First-principles data

Q: What does r2SCAN-D4//ωB97X-D3(BJ) give for the splitting of a free HfF3(OH) molecule into neutral HfF2(OH) and F fragments (remark: not checked against measurements)?
A: The BDE(0 K) is 6.90 eV.

Task: estimate the PBEsol ΔSCF on r2SCAN+rVV10 geometries result for a C atom (in C11H20O2; bonded to O and 2 C, and to C of the surface) of reacted 2,2,6,6-tetramethyl-3,5-heptanedione (enol) (turned into C12H23O2 (with CH3 from the slab, on Si)) on amorphous SiO2 bearing 4.1 silicon-bound CH3 groups per square nanometer (adsorbate coverage of 0.34 per nm²) (remark: not checked against measurements; one small patch, and a learned potential made the glass; other products may be lower).
Answer: core-level C 1s binding-energy shift (relative to C bonded to O and 2 C in gaseous Hthd, 1.25, 1.43 and 1.53 Å from its heavy neighbours) -0.71 eV

Task: estimate the transition-state theory on ωB97M(2)//PBE0-D3(BJ) result for the gas-phase reaction Zr(NHEt)(NMe2)3 → Zr(NH2)(NMe2)3 + C2H4 (remark: not checked against measurements).
Answer: log10 of the HPL rate constant k∞ in s⁻¹ at 200 °C -17.2, log10 of the HPL rate constant k∞ in s⁻¹ at 300 °C -11.8 and log10 of the HPL rate constant k∞ in s⁻¹ at 400 °C -8.1

Task: estimate the transition-state theory on r2SCAN+rVV10 result for the reaction [C6H4N3]* + Ru(EtCp)2 → EtCp* + [C6H4N3]Ru(EtCp)* (Ru(EtCp)2 = bis(ethylcyclopentadienyl)ruthenium) at a full inhibitor layer of benzotriazole (bound by benzotriazole → C6H4N3* + ½ H2; 4.7 per nm²) on bare Cu(111) slab (1.48 nm² slab cell, gas phase at 10 Pa) (remark: not checked against measurements; a surface atom is drawn up, over an unknown barrier; from a constrained structure, not a true saddle; with estimated vibrations).
Answer: log₁₀ of the Arrhenius prefactor for the surface reaction starting from the adsorbed state, in s⁻¹, at 250 °C 13.9 and log10[k(250 °C)/s⁻¹] for the adsorbed precursor state reacting -47.0

Task: estimate the RPBE//rev-vdW-DF2 result for Si3H8 adsorbed on Si/Ti-terminated Ti5Si3(0001) (remark: the same calculation in rev-vdW-DF2 missed its lab check on binding energies; its magnetic state may differ from rev-vdW-DF2's; the program warned about an electronic state).
Answer: harmonic-oscillator adsorption free energy at 10 Pa, 200 °C -0.11 eV, harmonic-oscillator adsorption free energy at 10 Pa, 300 °C 0.18 eV and harmonic-oscillator adsorption free energy at 10 Pa, 400 °C 0.46 eV

Task: estimate the r2SCAN-D4//ωB97X-D3(BJ) result for the gas-phase dissociation BMe2Br → BMe2 + Br (remark: not checked against measurements).
Answer: BDE(0 K) 4.47 eV

Task: estimate the PBEsol ΔSCF on r2SCAN+rVV10 geometries result for an F atom (bonded to W) of intact adsorbed WF6 on amorphous HfO2 with 6.7 OH per nm² (coverage 0.84 per nm²) (remark: its lab check passed, but had no case like this; one small patch, and a learned potential made the glass; partly dissociated, with a bond stretched by over 18%; a bond of the surface opens).
Answer: F 1s core ionization energy (relative to the vacuum level of the surface with no adsorbate, calibrated using one experimental peak) 689.09 eV

Task: estimate the r2SCAN ΔSCF result for an O atom (neighbours Zn at 1.91 Å (which has 4 O), Zn at 1.95 Å (3 O), Zn at 2.05 Å (4 O), In at 2.23 Å (5 O); 2.68 Å from the defect) at an O vacancy (charge 0; the missing O was bonded to 2 In, 1 Ga and 1 Zn; nearest metals Ga at 1.6 Å, In at 1.9 Å, Zn at 2.0 Å, In at 2.3 Å and In at 3.6 Å) in InGaZnO4 (amorphous, quench rate = 270 K/ps) (remark: not checked against measurements; a learned potential made the glass).
Answer: O 1s binding energy relative to the average for oxygen in the defect-free film 0.37 eV

Task: estimate the r2SCAN+rVV10 result for the reaction N-H* + HfCp2Cl2 → N-Hf(C5H5)Cl2* + CpH (HfCp2Cl2 = dichlorobis(cyclopentadienyl)hafnium) on a-Si3N4 with 4.3 NH2/nm² and 4.3 NH/nm² (1.16 nm² surface unit cell) (remark: this method missed its lab check on barriers; a higher saddle may lie on the way; its edge-sharing tetrahedra may be unusually reactive; one patch of a glass that a learned potential made; the slab has a lower form).
Answer: apparent activation energy relative to the separated reactants 0.83 eV

Task: estimate the rev-vdW-DF2 result for Ir(CO)2(acac) adsorbed on the (111) facet of Ir (acac: acetylacetonate) (remark: this method missed its lab check on binding energies).
Answer: harmonic-oscillator adsorption free energy at 10 Pa, 200 °C -1.55 eV, harmonic-oscillator adsorption free energy at 10 Pa, 300 °C -1.25 eV and harmonic-oscillator adsorption free energy at 10 Pa, 400 °C -0.96 eV

Q: What does r²SCAN give for a Zn atom (neighbours O at 1.95, 1.95, 1.99 and 2.03 Å; nearest metal Ga at 2.93 Å; 2.83 Å from the defect) at interstitial H (charge 0; as H on metal; nearest metals Zn at 1.8 Å, Zn at 1.9 Å, Zn at 2.8 Å, Zn at 3.1 Å and Ga at 3.3 Å) in a-Ga-Zn-O (cation ratio Ga:Zn = 2:1) (remark: a learned potential made the glass; this form is never the stable one in HSE06)?
A: The integrated s spin density within the atom's PAW sphere is -0.001 electrons, the p spin population ρp inside the atom's PAW sphere is -0.001 electrons and the spin-up minus spin-down d occupation in the atom's PAW sphere is 0.001 electrons.

Q: What does transition-state theory on CCSD(T)//PBE0-D3(BJ) give for the gas-phase reaction AlCl2(OiPr) → AlHCl2 + Me2CO (remark: not checked against measurements; the saddle lies below the separated products)?
A: The log10 of the HPL rate constant k∞ in s⁻¹ at 200 °C is -1.2, the log10 of the HPL rate constant k∞ in s⁻¹ at 300 °C is 1.3 and the log10 of the HPL rate constant k∞ in s⁻¹ at 400 °C is 3.2.

Task: estimate the LAK with a full core hole on r2SCAN geometries result for an O atom (of a hydroxyl; neighbours Ga at 2.04 Å (which has 5 O), In at 2.09 Å (6 O); H at 0.982 Å; 0.98 Å from the defect) at interstitial H (charge +1; as a hydroxyl; nearest metals In at 2.7 Å, Ga at 2.7 Å, In at 2.7 Å, Ga at 2.8 Å and In at 2.9 Å) in a-In-Ga-O (cation ratio In:Ga = 1:1) (remark: such values missed their lab check; a learned potential made the glass; includes a lasting rearrangement of the glass).
Answer: chemical shift of the O K absorption edge onset vs. the same atom with the defect absent 1.27 eV and O K-edge XAS centroid shift vs. the same atom in the defect-free structure 0.99 eV

Task: estimate the B2GP-PLYP-D3(BJ)//ωB97X-D3(BJ) result for the gas-phase dissociation B(allyl)Cl2 → BCl2 + allyl (remark: not checked against measurements).
Answer: BDE(0 K) 3.77 eV

Task: estimate the LAK result for antifluorite Ir2P (remark: not checked against measurements; the lattice has imaginary phonons at 295 K in one or more functionals).
Answer: combined area of the spin-up and spin-down Fermi surfaces 33.4 Å⁻², Fermi velocity averaged over the Fermi surface 12.0 ×10⁵ m/s and DOS at EF 0.249 states/(eV atom)

Q: What does r2SCAN+rVV10//rev-vdW-DF2 give for the dissociation of adsorbed AlClF2 into adsorbed AlF2 and Cl on the Al/Ni-terminated NiAl(110) surface (remark: the same calculation in rev-vdW-DF2 missed its lab check; the saddle has no imaginary mode on a rigid slab)?
A: The forward activation barrier from the adsorbed reactant is 0.56 eV and the ETS relative to the gas-phase reactant is -1.63 eV.

Q: What does LAK on r2SCAN geometries give for a Ga atom (bonded to 5 O at 1.78 to 2.06 Å) in amorphous Ga2O3 (a-Ga2O3) (undefected host, quenched structure no. 2) (remark: such values missed their lab check; a learned potential made the glass)?
A: The NQCC C_Q for Ga-71 is -12.2 MHz.

Q: What does HSE06 at r2SCAN's lattice give for Be on C's site next to interstitial H in C [Fd-3m] (charge -1, Cs symmetry, local vibrational mode: the 2nd highest of 3)?
A: The mode frequency (harmonic) is 2094 1/cm.

Q: What does transition-state theory on rev-vdW-DF2//r2SCAN+rVV10 give for the etch step (*Si)GeCl3 + HCl(g) → *SiH + GeCl4(g) (HCl breaking the last Ge-Si back bond) on (111) surface of silicon with every outermost atom terminated by a single hydrogen atom (1.15 nm² supercell) (remark: r2SCAN+rVV10 missed its lab check on barriers)?
A: The decadic logarithm of the barrier-crossing frequency per vacant site in s⁻¹ from the gas at 1 Torr and 25 °C is -30.7, the decadic logarithm of the barrier-crossing frequency per vacant site in s⁻¹ from the gas at 1 Torr and 250 °C is -16.2, the decadic logarithm of the barrier-crossing frequency per vacant site in s⁻¹ from the gas at 1 Torr and 600 °C is -8.4, the log10 of the rate constant in s⁻¹ for reaction from the adsorbed state at 25 °C is -25.3 and the log10 of the rate constant in s⁻¹ for reaction from the adsorbed state at 250 °C is -9.5.

Q: What does HSE06 on r2SCAN geometries give for an In atom (bonded to 5 O; 3.47 Å from the defect) at interstitial H (charge -1; as H on metal; nearest metals Ga at 1.5 Å, In at 3.0 Å, In at 3.0 Å, Ga at 3.1 Å and Ga at 3.2 Å) in a-In-Ga-O (cation ratio In:Ga = 1:2) (remark: such values missed their lab check, which had only other elements; a learned potential made the glass; usually not the lowest form at this charge)?
A: The ¹¹⁵In NQCC (C_Q) is -224 MHz.

Q: What does r2SCAN+rVV10 with PBEsol's Born charges and ε∞ give for Lu-doped anatase TiO2 with 2 Lu substituting for Ti and 1 oxygen vacancy per 16 formula units (most stable configuration found, cell and ions fully relaxed, P1 symmetry, ideal anatase axes (a ≤ b), single-domain response at fixed strain, T = 0 K) (remark: this method missed its lab check; functionals disagree on whether it's polar; the cell is polar, so this may be a frozen ferroelectric's response)?
A: The a-axis relative permittivity between −1 and +1 MV/cm is 67.2, the induced polarization P_ind (1 MV/cm, E ∥ a, stiffer sense) is 5.00 μC/cm², the Wst (1 MV/cm, E ∥ a, stiffer sense) is 2.24 J/cm³, the ΔPa at E = 1 MV/cm (softer polarity) is 6.72 μC/cm² and the Wst (1 MV/cm, E ∥ a, softer sense) is 2.26 J/cm³.

Task: estimate the HSE result for cation-anion co-doped m-Hf0.5Zr0.5O2 (P21/c), Al on 3.12% of cation sites, F on 1.56% of anion sites (σ = 0, single SQS configuration, Zr16Hf15AlO63F) (remark: not checked against measurements).
Answer: smallest of the three pseudocubic lattice parameters 5.132 angstrom, intermediate-length cell edge in the pseudocubic setting 5.168 angstrom and longest cell edge in the pseudocubic setting 5.321 angstrom

Task: estimate the PBEsol on r2SCAN+rVV10 geometries result for an unsupported 6-cation-layer (100) slab cleaved from ferroelectric o-ZrO2 (Pca21) (polar axis c, 1×2 cell, bare, doped with 1 Al for Zr and 1 interstitial H per 51 Å² cell, dopants in the second cation layer) (remark: the same calculation in r2SCAN+rVV10 missed its lab check; the doped film is only metastable; the doped film is only metastable with the dopants in the middle).
Answer: ΔE_seg vs. mid-slab site (< 0 if segregation is favored) -0.336 eV per Al

Task: estimate the r2SCAN-D4//ωB97X-D3(BJ) result for gaseous PtOF2⁻ (doublet, anion of: difluorooxoplatinum).
Answer: Eel(quartet) − Eel(doublet) 0.37 eV